Simulation summary

1. titanium palladium silicide TiPdSi2 (P21/m, no. 11), (010)-oriented surface, 5.3 Å thick film: DFT-r2SCAN computed bandgap 0.00 eV
2. Hf2NbTaTiC5 (Imm2, no. 44): SCAN computed bandgap 0.00 eV
3. Cs2ZrPAs (Immm, no. 71): optB88-vdW computed bandgap 0.00 eV
4. antifluorite Li2Se: DFT-PBE computed bandgap 2.98 eV
5. L12 AgPt3: DFT-PBEsol computed bandgap 0.00 eV
6. MnAsS3, ultrathin sheet: BLYP (remark: not the ground state) computed bandgap 0.00 eV
7. cubic AlAs(110) surface, 14.2 Å thick film: PW91 computed bandgap 0.90 eV; vs experiment: bulk AlAs (cubic, F-43m): band gap 2.16 eV (indirect)
8. scandium gallium oxide ScGaO3 (R-3, no. 148): DFT-HSE06 computed bandgap 6.28 eV
9. Ni3Bi4 (C2/m): DFT-PBEsol computed bandgap 0.00 eV
10. Ga2AlP2As (Cm), (010) surface, 7.8 Å film: PBE0@PBE computed bandgap 2.56 eV
11. ordered BaPd2PSb0.5As0.5 (I4mm, no. 107): DFT-PBEsol computed bandgap 0.00 eV
12. GaAl2PAs2(010) surface (Imm2, no. 44), 12.0 Å thick film: HSE06@PBE computed bandgap 1.78 eV
13. ordered MoSe1.25S0.75 (Cm, no. 8), ultrathin sheet, number of layers: 2: HSE06@PBE computed bandgap 1.69 eV
14. BiF3 (Pm-3m): DFT-PBE computed bandgap 3.04 eV
15. ordered Mg0.5Zn0.5O (R-3m, no. 166): WC computed bandgap 2.59 eV; vs experiment: Mg0.5Zn0.5O (alloy): band gap 4.5 eV (film)
16. ordered Mg0.5Cd0.5S0.5Se0.5(11-20) surface (P3m1, no. 156), 6.2 Å thick film: RPBE+D3 computed bandgap 2.41 eV